Calculated properties

- BiMn$_4$Pt$_4$Sb$_3$ [P$\bar{4}$3m]: GGA-PBEsol C$_{44}$ 37.00 GPa, largest single-site spin moment (m$_{max}$) 3.938 Bohr magnetons, Hill-averaged Poisson ratio 0.390, longitudinal wave velocity of the polycrystalline aggregate 3.790 km s⁻¹, transverse sound velocity v$_t$ of the polycrystalline aggregate 1.611 km s⁻¹, elastic-constant Debye temperature T$_D$ 200.7 K
- Au4Sn [I4/m]: r2SCAN+rVV10 electronic density of states near the Fermi level (within about 0.4 eV) 0.302 states/eV per atom
- AsIPb$_2$ [R$\bar{3}$m]: PET-OMAD-S (machine-learned potential) C$_{44}$ 22.10 GPa, Hill-averaged Poisson ratio 0.318, longitudinal wave velocity of the polycrystalline aggregate 2.623 km s⁻¹, transverse sound velocity v$_t$ of the polycrystalline aggregate 1.356 km s⁻¹, elastic-constant Debye temperature T$_D$ 142.6 K
- AgIrTi$_4$ [P4/mmm]: vdW-DF3-opt2 volume 16.1 Å³ per atom
- MgMnP [P4/nmm]: HSE06 hybrid DFT (remark: doubtful; without LO-TO splitting) highest-frequency Γ mode without LO–TO splitting 335 cm-1
- Sr4ZnIn [P4/mmm]: r2SCAN meta-GGA E$_f$ -0.26 eV per atom
- LaMo$_2$O$_{12}$Y$_5$ [P1]: HSE06 hybrid DFT volume 14.4 Å³ per atom
- ScSbO4 [Cmmm], -1.6% uniaxial strain along [010]: HSE06+BSE real part of the complex refractive index at 589 nm with excitonic effects 2.061
- Ge$_5$Sn$_3$ [R3m]: HSE06 hybrid DFT electronic density of states near the Fermi level (within about 0.2 eV) 0.065 states/eV per atom
- Al$_4$As$_4$InN [Imm2]: GGA-PBEsol bulk modulus K 79 GPa
- HfPdPtZn [I$\bar{4}$m2]: AM05 electronic density of states near the Fermi level (within about 0.2 eV) 0.324 states/eV per atom, average v$_F$ 2.521 10⁵ m/s
- NiAs-type BaO [P63/mmc]: r2SCAN meta-GGA a-axis lattice constant 3.787 Å, c-axis lattice parameter 6.617 Å, ρ 6.197 g/cm^3, nearest-neighbor distance averaged over all atoms 2.742 Å, shortest bond length from Ba to its first coordination sphere 2.742 Å, longest Ba bond length in the first coordination shell 2.742 Å; vs experiment: BaO (halite, Fm-3m): density = 6.09 g/cm³ (calculated from molar volume)
- CuPtSr$_2$ [R3m]: GGA-PBEsol electronic density of states near the Fermi level (within about 0.2 eV) 0.692 states/eV per atom, average v$_F$ 4.178 10⁵ m/s, Hill shear modulus 11.39 GPa, E$_{Hill}$ 30.04 GPa, C$_{11}$ 73.78 GPa, C$_{12}$ 35.78 GPa
- Ir$_3$O$_8$W [Immm]: HSE12 net magnetization 0.08 Bohr magnetons per atom
- Lu$_4$O$_4$Se$_3$ [Amm2]: MACE-MPA-0 (machine-learned potential) (remark: without LO-TO splitting) highest-frequency Γ mode without LO–TO splitting 437 cm-1
- HfPdZr$_2$ [P4/mmm]: GGA-PBEsol (remark: doubtful) unscreened plasma frequency along c 3.854 eV, bulk resistivity × MFP, c direction 13.14 10⁻¹⁶ Ω m²
- SiGe [Fmmm]: PET-OMAD-S (machine-learned potential) volume 22.5 Å³ per atom
- C$_4$V$_3$Zr [Pm$\bar{3}$m]: WC electronic density of states near the Fermi level (within about 0.2 eV) 0.546 states/eV per atom
- MgI$_2$ (magnesium diiodide) [R$\bar{3}$m]: HSE06+D3 calculated minimum vertical band gap 4.768 eV
- Co$_3$Ni$_2$Pd [P$\bar{6}$m2]: HISS (remark: doubtful: the run may have ended in a false, metastable or unconverged electronic or spin state) net magnetization 1.33 Bohr magnetons per atom
- PtRu [R-3m], on the lattice of PtCu: HSE06 hybrid DFT electronic density of states near the Fermi level (within about 0.2 eV) 0.886 states/eV per atom, average v$_F$ 6.350 10⁵ m/s
- VFeSb [F-43m], at 2.5 GPa: r2SCAN meta-GGA volume 15.6 Å³ per atom
- BrCs$_2$F$_3$Sn [I4mm]: GAM calculated band gap 3.24 eV
- Al$_2$GaInP$_2$Sb$_2$ [Pm]: r2SCAN+D3(BJ)+SOC E$_f$ -0.34 eV per atom